When the etch step (*Ge)SiCl3 + *Ge-Cl → *Ge-*Ge + SiCl4(g), where the two that stay were already bonded before the step (SiCl4 leaving, with a neighbour's Cl; once the site has reacted with 2 HCl) on Cl-terminated Si$_{0.5}$Ge$_{0.5}$(100)-(2×1) with one Cl per dimer atom (four-coordinate Si site, Si-Cl = 2.03/2.03/2.04 Å and Si-Ge = 2.43 Å in the initial state, 2.43 Å bond dissociates, 1.22 nm² periodic cell) is calculated with HSE06-D3(BJ)//r2SCAN+rVV10 (remark: not checked against measurements; includes the strain of a crowded layer; may include the relief of strain in an etched pit; one random arrangement of the alloy), the reaction energy (to the adsorbed products, before desorption) is 0.32 eV.
We ran LAK on r2SCAN geometries on an In atom (bonded to 6 O at 2.11 to 2.36 Å) in amorphous oxide of In and Zn in the atomic ratio 1:2 (quenched sample no. 1, free of defects) (remark: such values missed their lab check, which had only other elements; a learned potential made the glass) and found that its ¹¹⁵In quadrupolar coupling constant C_Q is 266 MHz.
We ran transition-state theory on optB88-vdW//r2SCAN+rVV10 on tetrakis(ethylmethylamido)hafnium adsorbed on a full inhibitor layer of butanal (bound by butanal → C4H7O* + ½ H2; 3.8 per nm²) on bare Ru(0001) (1.57 nm² cell, gas at 10 Pa) (remark: not checked against measurements; with estimated vibrations) and found that its log10(θ) at adsorption-desorption equilibrium for the intact molecule, 250 °C, reactions ignored is -7.4.
We ran HSE06 ΔSCF on r2SCAN+rVV10 geometries on a C atom (in COS; bonded to O and S, and to Si of the surface) of reacted COS (inserted into a surface Si-Si bond) on hydrogen-passivated Si(100)-2×1 surface with a single H on every dimer atom (adsorbate coverage of 0.85 per nm²) (remark: not checked against measurements; other products may be lower; less sure, as electrons probably drifted into a level that the hole pulls down) and found that its C 1s core-electron binding energy shift (ΔCEBE) relative to the C with bonded neighbours O and S in COS vapour is -4.24 eV.
We ran LDA on antipolar orthorhombic (Pbca) ZrO2 with In on 12.5% of the cation sites and compensating vacancies on 3.12% of the O sites (stress-free, one quasi-random Zr28In4O62 cell) (remark: not checked against measurements) and found that its energy difference from the polar Pca2_1 phase, E − E(Pca2_1) is -4.1 meV per formula unit.
When the reaction H2* → 2 H* on Mo(110) precovered with 10.7 O per nm² (1.12 nm² cell) is calculated with rev-vdW-DF2 (remark: the layer has a lower arrangement that the search missed), the stretched H–H distance of the dissociating bond in the transition state is 1.12 angstrom, the abs(ν$_{imag}$) at the TS, rigid slab is 803 cm⁻¹, the net QTAIM charge on the adsorbate in the transition state is -0.29 e and the ΔZPE‡ (forward) is -0.08 eV.
We ran r2SCAN with HSE06 band edges on Au in an interstitial position in GaInZnO$_{4}$ in R3m (remark: a further charge may be stable; a lower state may be missing; the guest may have taken a host atom's site) and found that its highest stable charge state is 3 e.
We ran r2SCAN (VASP) on Ga on Al's site at the intrinsic stacking fault on (111) in AlSb in F-43m (charge 0) (remark: not checked against measurements) and found that its E$_{seg}$ at the site nearest the fault plane, negative for binding is 0.009 eV and its segregation energy at the lowest-energy site near the fault (negative = bound) is 0.004 eV.
When one Pt atom on free-standing monolayer 1H-MoS2 with two neighbouring empty S columns is calculated with HSE06+rVV10 on r2SCAN+rVV10 geometries (remark: the same calculation in r2SCAN+rVV10 missed its lab check), the −ΔE$_{ads}$ at the most stable site, relative to the free atom is 5.51 eV, the penetration transition-state energy vs. free atom is -4.11 eV, the lowest-energy-site energy with respect to an adatom on the pristine monolayer is -2.63 eV and the energy of the penetration transition state referenced to the adatom on the pristine sheet is -1.22 eV.
We ran r2SCAN-D4/SMD//B3LYP-D4 on F⁻-induced Si–O scission of Si(NHSiH$_{3}$)(OSiH$_{3}$)(OH)-OSiH$_{3}$ (SiON cluster model) in water (3 additional explicit water molecules, 1 M etchant, associative mechanism) (remark: this method missed its lab check) and found that its G$_{rel}$ of the reactant complex (RC) at 25 °C, with the infinitely separated reactants set to zero is 16.9 kJ/mol, its Gibbs free energy of the first transition state (Si-F bond formation) relative to the separated reactants at 25 °C is 31.3 kJ/mol, its relative Gibbs energy of the intermediate adduct (25 °C, separated reactants taken as zero) is 19.1 kJ/mol, its Gibbs energy of the Si–O cleavage transition state (TS2) at 25 °C measured from the reactants at infinite separation is 57.5 kJ/mol and its Gibbs free energy of the product complex relative to the separated reactants at 25 °C is 25.6 kJ/mol.
We ran r2SCAN+rVV10 on the band of the Si-O stretch of OH bonded to Si (mixed with the motion of the slab's own bonds; one mode per cell) at the reacting site after the step O-H* + SiMe3Cl → O-SiMe2Cl* + CH4 on amorphous SiO$_{2}$ slab bearing 4.1 OH per square nanometer of surface (slab model with a cell area of 1.5 nm²) (remark: such values missed their lab check in r2SCAN+rVV10; one small patch, and a learned potential made the glass; the product may have lower forms; less sure, as it couples to atoms that were held) and found that its harmonic frequency ω is 920 cm⁻¹ and its harmonic vibrational frequency upon H-to-D isotopic substitution is 920 cm⁻¹.
When an In-for-Si substitution in β-Si$_{3}$N$_{4}$ in P6$_{3}$/m (1E20 defects/cm3 of charge -3, In shifted off its lattice site (interstitial-like, adjacent vacancy), no phonon scattering by carriers, direction-averaged) is calculated with HSE06 (partly with r2SCAN force constants) + T-matrix and Boltzmann transport (remark: the same calculation in r2SCAN missed its lab check on dopants that give free carriers; the defect's scattering is probably a little low; this method makes the pure crystal's conductivity far too high; a defect's relative effect may be much too large), the drop in κ$_{lat}$ at room temperature is 71 %.
We ran r2SCAN+rVV10 on a free-standing (11-20) film of 10 cation layers cut from wurtzite (P63mc) ZnO (with 3 H2O taken up on each face per 29 Å² cell) (remark: not checked against measurements) and found that its mean QTAIM charge of the cations in cation plane 1 from the surface (top and bottom averaged) is 1.30 e, its mean QTAIM charge of the cations in cation plane 2 from the surface (top and bottom averaged) is 1.27 e, its mean QTAIM charge of the cations in cation plane 3 from the surface (top and bottom averaged) is 1.27 e, its mean QTAIM charge of the cations in cation plane 4 from the surface (top and bottom averaged) is 1.27 e and its mean QTAIM charge of the cations in cation plane 5 from the surface (top and bottom averaged) is 1.27 e.
We ran r2SCAN-D4//PBE0-D3(BJ) on the gas-phase reaction AlCpI2 → AlI2 + Cp (remark: not checked against measurements) and found that its reaction enthalpy Δ$_{r}$H at T = 298 K is 299.7 kJ/mol.
When Fe in an interstitial position in GaN (charge +3, spin 5/2, about C3v symmetry, nucleus: Ga with 4 N at 1.88 to 2.06 Å and 1 Fe at 2.54 Å, 2.54 Å from the atom with the most spin, mean of 3 alike) is calculated with r2SCAN on HSE06 geometries, the integrated spin magnetization in the atom's Voronoi volume is -0.003 electrons.
When the gas-phase dissociative ionization e⁻ + CF3CH2CHF2 → CHF2CHCF3⁺ (rearranged) + H + 2 e⁻ (parent molecule: 1,1,1,3,3-pentafluoropropane) is calculated with B2GP-PLYP-D3(BJ)//ωB97X-D3(BJ) (remark: this method's mean absolute error is over its lab check's limit), the thermochemical threshold at 0 K is 13.47 eV.
When the removal of one chlorine atom from an isolated InCl(NH$_{2}$) molecule to leave In(NH$_{2}$) is calculated with ωB97M-V//ωB97X-D3(BJ) (remark: not checked against measurements), the bond cleavage energy at 0 K is 2.28 eV.
We ran r²SCAN on a regular O atom near the interface of amorphous HfO2 on amorphous InGaZnO4 (4.1 Å into the amorphous InGaZnO4 from interface 2, total charge +1, reaction: O-H → H on another O, sought towards the channel's middle) (remark: one path at one site in one model; not checked against measurements) and found that its forward barrier height is 0.73 eV.
When an O atom (bonded to 1 In and 2 Ga at 1.81 to 2.16 Å) in amorphous oxide of In and Ga in the atomic ratio 1:5 (quenched sample no. 1, free of defects) is calculated with LAK on r2SCAN geometries (remark: such values missed their lab check; a learned potential made the glass), the ¹⁷O NMR quadrupolar coupling parameter C_Q is 5.95 MHz.
When an isolated pair of neutral K and In atoms (lowest electronic state found, classical scattering by the repulsive part of the potential, In striking K at rest, by laboratory energy) is calculated with scalar-relativistic r2SCAN (remark: not checked against measurements), the nuclear stopping cross-section S$_{n}$(E) at E = 394 eV is 672 eV Å², the nuclear stopping cross-section S$_{n}$(E) at E = 1181 eV is 1180 eV Å², the nuclear stopping cross-section S$_{n}$(E) at E = 3937 eV is 2070 eV Å² and the nuclear stopping cross-section S$_{n}$(E) at E = 11810 eV is 3060 eV Å².
When B migration by the interstitial mechanism in monoclinic ZrO2 in P21/c (path: the lowest for long-range travel along one line, charge +3) is calculated with HSE (remark: a rival form or path lies close; not checked against measurements), the ΔP$_{min}$, lowest principal value of the transition-state elastic dipole tensor less the orientational average of the ground-state one (P > 0 for expansion) is -14.1 eV, the middle principal value of the elastic dipole difference between the transition state and the orientational average of the ground state, positive for expansion is -5.7 eV and the highest principal value of the activation elastic dipole tensor (saddle point minus orientation-averaged ground state, positive for expansion) is 6.1 eV.
We ran r²SCAN on the C-Ga pair (C$_\text{O}$–Ga$_\text{Al}$) in α-Al$_{2}$O$_{3}$ in R$\bar{3}$c (charge +2, C1 symmetry, atom: the defect's C, with 2 O, 1 Ga and 2 Al as neighbours) and found that its on-site force constant along the stiffest axis (all other atoms fixed) is 32.8 eV/Å², its intermediate principal value of the onsite force-constant tensor Φ$_{ii}$ (all other atoms clamped) is 23.4 eV/Å² and its self-force constant along the softest principal axis with the rest of the lattice frozen is 17.0 eV/Å².
We ran ωB97X-D3(BJ) on gaseous SeCl(NH2) (name: amidochloroselenium) and found that its r(Se-Cl) is 2.190 angstrom, its r(Se-N) is 1.786 angstrom and its ∠Cl–Se–N is 104 °.
When the gas-phase reaction MoO2(NMe2)2 → MoO2(NMe2) + NMe2 is calculated with a collision-limit estimate on PBE0-D3(BJ) (remark: not checked against measurements), the upper limit of log10 k∞ (k∞ in s⁻¹) at 200 °C is -15.1, the upper limit of log10 k∞ (k∞ in s⁻¹) at 300 °C is -8.9 and the upper limit of log10 k∞ (k∞ in s⁻¹) at 400 °C is -4.6.